{"compound": "native copper oxide, modeled as Cu₂O(100) with 5.6 bridging OH groups per nm², versus amorphous SiO₂ with 4.1 OH groups per nm²", "system": "initial uptake of WF6 with no inhibitor, p_precursor = 10 Pa", "method": "transition-state theory on rev-vdW-DF2//r²SCAN+rVV10 (no better than guessing on published processes)", "remark": "this method missed its lab check on sticking probabilities; first steps on ideal surfaces, not a film's selectivity; one patch of a glass that a learned potential made; the slab has a lower form; this approach missed its lab check on selectivity", "log10(rate on oxidised Cu / rate on SiO₂) at 250 °C": 1.8, "log10(rate on oxidised Cu / rate on SiO₂) at 400 °C": 1.7, "log10(rate on oxidised Cu / rate on SiO₂) at 550 °C": 1.6}